Calculated properties

## AgNb on amorphous HfO2
r2SCAN with HSE06 band edges results
remark: a learned potential made the glass; doubtful
barrier height ΦBp: 4.01 eV

## RuY on amorphous ZrO2
r2SCAN with HSE06 band edges results
remark: a learned potential made the glass; doubtful
barrier height ΦBp: 4.36 eV

## amorphous Y0.6Al0.4O1.29N0.14 on 4H-SiC
r2SCAN with hybrid band edges results
remark: a learned potential made the glass
VBM of 4H-SiC relative to Y0.6Al0.4O1.29N0.14: 1.49 eV

## SiO2 covered by Zr3In
r2SCAN with HSE06 band edges results
remark: a learned potential made the glass; doubtful
barrier height ΦBp: 5.36 eV

## amorphous P0.7Hf0.3O2.35 on GaN
r2SCAN with hybrid band edges results
remark: a learned potential made the glass
VBM of GaN relative to P0.7Hf0.3O2.35: 1.81 eV

## ZrO2 covered by CoGa
r2SCAN with HSE06 band edges results
remark: a learned potential made the glass; doubtful
barrier height ΦBp: 3.92 eV

## HfO2 covered by OsRe
r2SCAN with HSE06 band edges results
remark: a learned potential made the glass; doubtful
barrier height ΦBp: 3.64 eV

## Al2O3 covered by Cr3Al
r2SCAN with HSE06 band edges results
remark: a learned potential made the glass; doubtful
barrier height ΦBp: 4.39 eV

## Os on amorphous SiO2
r2SCAN with HSE06 band edges results
remark: a learned potential made the glass; doubtful
barrier height ΦBp: 4.60 eV

## ZrO2 covered by Be3Co
r2SCAN with HSE06 band edges results
remark: a learned potential made the glass; doubtful
barrier height ΦBp: 4.18 eV

## Sr3Ni on amorphous SiO2
r2SCAN with HSE06 band edges results
remark: a learned potential made the glass; doubtful
barrier height ΦBp: 6.38 eV

## Nb2Sr2O7 on a 4H-SiC substrate
r2SCAN with hybrid band edges results
remark: a learned potential made the glass
VBM of 4H-SiC relative to Nb2Sr2O7: 2.97 eV

## Ir3Rh on amorphous SiO2
r2SCAN with HSE06 band edges results
remark: a learned potential made the glass; doubtful
barrier height ΦBp: 4.41 eV

## HfO2 covered by NbTi
r2SCAN with HSE06 band edges results
remark: a learned potential made the glass; doubtful
barrier height ΦBp: 4.23 eV

## ZrO2 covered by Ba3Ag
r2SCAN with HSE06 band edges results
remark: a learned potential made the glass; doubtful
barrier height ΦBp: 4.40 eV

## CrRu on amorphous HfSiO4
r2SCAN with HSE06 band edges results
remark: a learned potential made the glass; doubtful
barrier height ΦBp: 4.46 eV

## HfO2 covered by La3Ir
r2SCAN with HSE06 band edges results
remark: a learned potential made the glass; doubtful
barrier height ΦBp: 4.58 eV

## ZrO2 covered by Ta3Sc
r2SCAN with HSE06 band edges results
remark: a learned potential made the glass; doubtful
barrier height ΦBp: 4.16 eV

## Al0.5Si0.5O0.7N0.7 on a GaN substrate
r2SCAN with hybrid band edges results
remark: a learned potential made the glass
VBM of GaN relative to Al0.5Si0.5O0.7N0.7: 0.0760 eV

## Al2O3 covered by La3Ta
r2SCAN with HSE06 band edges results
remark: a learned potential made the glass; doubtful
barrier height ΦBp: 4.93 eV

## AuTi on amorphous HfO2
r2SCAN with HSE06 band edges results
remark: a learned potential made the glass; doubtful
barrier height ΦBp: 4.22 eV

## Bi2O2Te (101) with a MoSi2 (110) overlayer, coincidence cell 2
r2SCAN+rVV10 with HSE06 band edges results
remark: this method failed a lab check: a barrier's change between two metals on one substrate
barrier height ΦBp: 0.725 eV

## 1L-PbI2/Cu (111)
r2SCAN+rVV10 with HSE06 band edges results
remark: this method failed a lab check: a barrier's change between two contacts, against spectra
barrier height ΦBp: 2.70 eV

## ZrO2 covered by Nb
r2SCAN with HSE06 band edges results
remark: a learned potential made the glass; doubtful
barrier height ΦBp: 4.02 eV